- orthorhombic Ti2VO4 in No. 43, u: 7.0, double counting: following, kelvin: 600: r2SCAN+DMFT at 600 K with U = 7 eV, paramagnetic paramagnetic DMFT band gap 0.0 eV